First-principles data

According to HSE06+SOC, holes in the valence band of rhombohedral AsF<sub>6</sub>K (R-3) (remark: The holes are so heavy that they may hop rather than move in bands, which the calculation assumes) has a Seebeck coefficient at 600 K and a carrier concentration of 1e+18 cm⁻³ of 872 μV K⁻¹, a Seebeck coefficient at 600 K and a carrier concentration of 1e+19 cm⁻³ of 674 μV K⁻¹, a Seebeck coefficient at 600 K and a carrier concentration of 1e+20 cm⁻³ of 476 μV K⁻¹ and a Seebeck coefficient at 600 K and a carrier concentration of 1e+21 cm⁻³ of 280 μV K⁻¹.

At the r2SCAN+SOC level, electrons in K3BAs2 (C2/c) shows a Seebeck coefficient at 600 K and a carrier concentration of 1e+18 cm⁻³ of -652 μV K⁻¹, a Seebeck coefficient at 600 K and a carrier concentration of 1e+19 cm⁻³ of -455 μV K⁻¹, a Seebeck coefficient at 600 K and a carrier concentration of 1e+20 cm⁻³ of -262 μV K⁻¹ and a Seebeck coefficient at 600 K and a carrier concentration of 1e+21 cm⁻³ of -91 μV K⁻¹.